Calculated properties

the reactant complex of the gas-phase ligand exchange HfCl4 + SiH(CH3)3 → HfHCl3 + SiCl(CH3)3, singlet by ωB97X-D3(BJ) => d(Hf–Cl) for the bond broken by the reaction 2.34 Å, Mayer bond order of the Hf–Cl bond broken in the reaction 1.09, d(Si–H) for the bond broken by the reaction 1.51 Å, Mayer bond order of the Si–H bond broken in the reaction 0.67, hafnium–hydrogen distance for the bond that the reaction forms 2.13 Å, Hf-H Mayer bond order (bond formed by the reaction) 0.22
the gas-phase reaction TaF2(OH)3 → TaF(OH)3 + F by a collision-limit estimate on PBE0-D3(BJ) (remark: not checked against measurements) => log10(k∞,max/s⁻¹) at 200 °C -45.1, log10(k∞,max/s⁻¹) at 300 °C -34.0, log10(k∞,max/s⁻¹) at 400 °C -26.1
NiSi (Pnma), unsupported (001) film with a thickness of 0.56 nm, made, slab of 8 atomic layers cleaved to leave Si 0.59 Å above the underlying Ni plane on each face by DFT (r2SCAN) => separation of atomic planes 1 and 2 from the top after relaxation 0.398 Å, separation of atomic planes 2 and 3 from the top after relaxation 0.636 Å, separation of atomic planes 3 and 4 from the top after relaxation 0.393 Å
reaction TiCp(NH)Cl* → TiCp(NH)* + Cl* on N/Ti-terminated TiN(100) by r2SCAN+rVV10//rev-vdW-DF2 (remark: the same calculation in rev-vdW-DF2 missed its lab check) => ETS − EIS, with the adsorbed reactant as initial state 1.00 eV
layered hexagonal GaN doped with 66.7 cat% Sc, held flat, zero pressure, one Sc32Ga16N48 SQS by DFT (r2SCAN) => unit-cell parameter a 3.589 Å, cell length c 4.507 Å
gaseous CoCp, name: (cyclopentadienyl)cobalt by ωB97M-V//ωB97X-D3(BJ) => cation relaxation energy (E_relaxed − E_neutral geometry) -0.03 eV
gas-phase reaction AlH2(dmap) → AlH(dmap) + H, dmap: 1-dimethylamino-2-propoxide by a collision-limit estimate on ωB97M(2)//PBE0-D3(BJ) with Lindemann falloff (remark: not checked against measurements) => upper bound on the rate constant as log10(k/s⁻¹), 300 °C, 100 Pa N2 -17.3
GaInZnO4 (R3m), Si atom occupying a Ga lattice site (Si_{Ga}), ordered host, defect charge +1, defect density 1E20/cm³, carrier scattering of phonons omitted, direction-averaged by HSE06 (partly with r2SCAN force constants) + T-matrix and Boltzmann transport (remark: the same calculation in r2SCAN missed its lab check on dopants that give free carriers; the defect's scattering is probably a little low; the real, disordered material conducts heat much less well; probably a little high, from the phonon mesh) => relative reduction in κph (300 K) 5.4 %, additional thermal resistivity at room temperature 2.3 m K/kW